* the reaction Mo((CH3)3CN)2Cl2* → Mo((CH3)3CN)2Cl* + Cl* on Mo(110) precovered with 9.1 NH per nm², 1.75 nm² cell: rev-vdW-DF2 (remark: this method missed its lab check on clean surfaces' barriers; the layer has a lower arrangement that the search missed; the barrier may be far too high, as the path may not begin at the reactant's lowest pose; no saddle was found on the path) maximum energy along the proposed reaction path, relative to the gas-phase reactant -3.07 eV